DFT results

formula & symmetry & system & theory & remark & result \\
\hline
monoclinic hafnium oxide & - & interstitial nitrogen atom neighboring a silicon-on-hafnium substitution (N$_\text{i}$–Si$_\text{Hf}$), charge -1, on the O site with 4 Hf at 2.14 to 2.25 Å, atom: N with 1 O at 1.45 Å, 1 Si at 1.76 Å and 2 Hf at 2.22 to 2.57 Å, part of the defect & r2SCAN & - & Bader charge of N (ground state) -1.11 e \\
monoclinic ZrO$_2$($\bar{1}$11) hydroxylated to 4.5 bridged OH groups/nm² & - & N atom (in C7H11HfN; bonded to 2 C and Hf, and to Zr of the surface) of the adsorbed product of the step O-H* + O-Hf(C5H5)(NMe2)2* → (O)2Hf(C5H5)(NMe2)* + HNMe2 (earlier: HfCp(NMe2)3 binds at O-H and loses NMe2 as HNMe2), adsorbate coverage of 0.75 per nm² & r2SCAN on r2SCAN+rVV10 geometries & the product may have lower forms & Bader charge of N (ground state) -1.29 e; Bader charge of N (with the core hole, counting its charge) -1.20 e; adsorbate's gain of Bader electrons with the core hole (which overstates the charge transfer) 0.22 \\
bare Si(100), with buckled dimers (p(2×2)) & - & N atom (in C9H17HfN2; bonded to 2 C and Hf) of the adsorbed product of the step HfCp(NMe2)3 → Hf(C5H5)(NMe2)2* + NMe2*, coverage 0.85 per nm² & r2SCAN on r2SCAN+rVV10 geometries & the product may have lower forms & Bader charge of N (ground state) -1.28 e; Bader charge of N (with the core hole, counting its charge) -1.20 e; adsorbate's gain of Bader electrons with the core hole (which overstates the charge transfer) 0.32 \\
clean (0001) surface of β-Si$_3$N$_4$ & - & surface N atom (bonded to 2 Si, and to Al of the adsorbate; 0.3 Å below the adsorbate-free surface's top heavy atom) beside intact adsorbed AlMe2Cl, adsorbate coverage of 0.67 per nm² & r2SCAN on r2SCAN+rVV10 geometries & the surface is metastable, as it has a lower form; at best metastable, as a reacted form is lower & Bader charge of N (ground state) -2.31 e; Bader charge of N (with the core hole, counting its charge) -1.72 e \\
gallium nitride & - & interstitial hydrogen atom neighboring a magnesium-on-gallium substitution (H$_\text{i}$–Mg$_\text{Ga}$), charge state 0 & r2SCAN & - & Bader charge of N (one atom 0.6 Å from the defect's centre) -1.64 e; Bader charge of Ga (mean over 3 atoms 2.2 Å from the defect's centre) 1.60 e; Bader charge of N (mean over 3 atoms 3.0 Å from the defect's centre) -1.73 e; Bader charge of N (mean over 4 atoms 3.4 Å from the defect's centre) -1.62 e; Bader charge of Ga (mean over 3 atoms 4.0 Å from the defect's centre) 1.61 e; Bader charge of Ga (one atom 4.6 Å from the defect's centre) 1.61 e \\
h-boron nitride & P6$_3$/mmc, no. 194 & magnesium-on-boron substitution (Mg$_\text{B}$), at the measured lattice, charge -1, atom: N with 2 B at 1.39 Å and 1 Mg at 1.88 Å, 1.7 Å from the defect & r2SCAN & - & Bader charge of N (ground state) -2.20 e; change in the Bader charge of N (from the perfect crystal) 0.02 e \\
TiN(001)/amorphous HfO$_2$/TiN(001) with an excess of 5.2 O atoms nm⁻² & - & N atom (bonded to 6 Ti at 2.08 to 2.32 Å; 2.1 Å into the electrode from the electrode's outer plane) in a stack & r2SCAN & one small model of the interface; the stack has a lower, rebuilt form & Bader charge of N (ground state) -1.79 e \\
Mo(110), with half a layer of O in threefold hollows (2×1) & - & N atom (in C2H6N; bonded to 2 C, and to 2 Mo of the surface) of reacted Ta(NMe2)5 (split into C8H24N4Ta (on Mo and O) and C2H6N (on Mo)), coverage 0.89 per nm² & r2SCAN on r2SCAN+rVV10 geometries & other products may be lower & Bader charge of N (ground state) -1.18 e; Bader charge of N (with the core hole, counting its charge) -1.18 e; adsorbate's gain of Bader electrons with the core hole (which overstates the charge transfer) 0.62 \\
bare amorphous InGaZnO4 & - & N atom (bonded to 2 C and Sn, and to In of the surface) of intact adsorbed Sn(NMe2)4, coverage 0.86 per nm² & r2SCAN on r2SCAN+rVV10 geometries & one small patch, and a learned potential made the glass & Bader charge of N (ground state) -1.22 e; Bader charge of N (with the core hole, counting its charge) -1.19 e; adsorbate's gain of Bader electrons with the core hole (which overstates the charge transfer) 0.28 \\
amorphous SiO2 with 4.1 OH per nm² & - & N atom (in C12H31MoN4; bonded to C and Mo; accepting an H bond from O; one of 2 alike) of reacted Mo(NtBu)2(NMe2)2 (turned into C12H31MoN4 (with H from the slab, on O)), coverage 0.34 per nm² & r2SCAN on r2SCAN+rVV10 geometries & one small patch, and a learned potential made the glass; the surface is metastable, as it has a lower form; other products may be lower & Bader charge of N (ground state) -1.16 e; Bader charge of N (with the core hole, counting its charge) -1.10 e; adsorbate's gain of Bader electrons with the core hole (which overstates the charge transfer) 0.13; range of the initial-state N 1s shifts over the like atoms (highest less lowest) 0.18 eV \\
gaseous tetrakis(isocyanato)silane (Si(NCO)4) & - & N atom (bonded to C and Si; one of 4 alike), isolated molecule & r2SCAN on r2SCAN+rVV10 geometries & - & Bader charge of N (ground state) -1.71 e; Bader charge of N (with the core hole, counting its charge) -1.32 e \\
wurtzite AlN & P63mc & B on Al's site next to a vacancy of N, charge +3 & r2SCAN & - & Bader charge of N (mean over 3 atoms 2.0 Å from the defect's centre) -2.34 e; Bader charge of Al (one atom 2.8 Å from the defect's centre) 2.40 e; Bader charge of Al (mean over 2 atoms 3.0 Å from the defect's centre) 2.33 e; Bader charge of Al (mean over 2 atoms 3.1 Å from the defect's centre) 2.40 e; Bader charge of Al (one atom 3.2 Å from the defect's centre) 2.37 e; Bader charge of N (mean over 2 atoms 3.3 Å from the defect's centre) -2.39 e \\
hydroxylated α-Al$_2$O$_3$ (0001) facet with bridge-bonded OH at a surface concentration of 15.3/nm² & - & N atom (in C6H17HfN2O; bonded to 2 C and Hf; one of 2 alike) of the adsorbed product of the step O-Hf(NEtMe)3* + H2O → O-Hf(NEtMe)2(OH)* + HNEtMe (earlier: Hf(NEtMe)4 binds at O-H and loses NEtMe as HNEtMe), adsorbate coverage of 0.73 per nm² & r2SCAN on r2SCAN+rVV10 geometries & the product may have lower forms & Bader charge of N (ground state) -1.29 e; Bader charge of N (with the core hole, counting its charge) -1.20 e; adsorbate's gain of Bader electrons with the core hole (which overstates the charge transfer) 0.15 \\
sinoite (disilicon dinitride oxide) & - & carbon-on-nitrogen substitution (C$_\text{N}$), charge -1, atom: N with 3 Si at 1.70 to 1.75 Å, 2.8 Å from the defect & r2SCAN & - & Bader charge of N (ground state) -2.31 e; change in the Bader charge of N (from the perfect crystal) 0.00 e \\
IrAl & Pm$\bar{3}$m, no. 221 & migration of the nitrogen interstitial, at the highest-energy saddle point for 3D diffusion, N coordinated by 2 Al and 3 Ir & r2SCAN & the real crystal is probably full of vacancies, unlike this ideal one & Bader charge of N -1.66 e; Bader volume of N 9.9 Å³ \\
clean Ir(111) & - & N atom (in C6H18N3Sn; bonded to 2 C and Sn) of reacted Sn(NMe2)4 (split into C6H18N3Sn (on Ir) and C2H6N (on Ir)), adsorbate coverage of 0.98 per nm² & r2SCAN on r2SCAN+rVV10 geometries & other products may be lower; the hole is probably overscreened in this small cell; a charge-transfer final state, so the main line may lie higher & Bader charge of N (with the core hole, counting its charge) -1.17 e; adsorbate's gain of Bader electrons with the core hole (which overstates the charge transfer) 0.80 \\
clean Si-Co-Si trilayer-terminated CoSi$_2$(111) & - & N atom (in C2H6N; bonded to 2 C, and to Si of the surface) of reacted Sn(NMe2)4 (split into C6H18N3Sn (on Co and Si) and C2H6N (on Si)), adsorbate coverage of 0.91 per nm² & r2SCAN on r2SCAN+rVV10 geometries & other products may be lower & Bader charge of N (ground state) -1.53 e; Bader charge of N (with the core hole, counting its charge) -1.34 e; adsorbate's gain of Bader electrons with the core hole (which overstates the charge transfer) 0.49 \\
Ru(0001)-(2×2) with 0.25 ML of O in hcp sites & - & N atom (in C2H6NSi; bonded to 2 C and Si) of reacted SiH3(NMe2) (split into C2H7NSi (on Ru) and 2 × H (on Ru)), adsorbate coverage of 0.99 per nm² & r2SCAN on r2SCAN+rVV10 geometries & other products may be lower & Bader charge of N (ground state) -1.58 e; Bader charge of N (with the core hole, counting its charge) -1.34 e; adsorbate's gain of Bader electrons with the core hole (which overstates the charge transfer) 0.70 \\
RuAl(110) (clean surface) & - & N atom (bonded to H and 2 C, and to Ru of the surface) of intact adsorbed HNEt2, adsorbate coverage of 1.00 per nm² & r2SCAN on r2SCAN+rVV10 geometries & - & Bader charge of N (ground state) -1.09 e; Bader charge of N (with the core hole, counting its charge) -1.16 e; adsorbate's gain of Bader electrons with the core hole (which overstates the charge transfer) 0.42 \\
germanium (100) surface in the 2×1 reconstruction with one hydrogen atom bonded to each dimer atom & - & N atom (in C9H24HfN3; bonded to 2 C and Hf; one of 3 alike) of the adsorbed product of the step Ge-H* + Hf(NEtMe)4 → Ge-Hf(NEtMe)3* + HNEtMe, adsorbate coverage of 0.78 per nm² & r2SCAN on r2SCAN+rVV10 geometries & the product may have lower forms & Bader charge of N (ground state) -1.30 e; Bader charge of N (with the core hole, counting its charge) -1.20 e; adsorbate's gain of Bader electrons with the core hole (which overstates the charge transfer) 0.20 \\
bare C54-TiSi2(001) & - & N atom (bonded to 2 C and Si) of intact adsorbed SiMe2(NMe2)2, coverage 0.64 per nm² & r2SCAN on r2SCAN+rVV10 geometries & the thin slab distorts; the surface is metastable, as it has a lower form & Bader charge of N (ground state) -1.56 e \\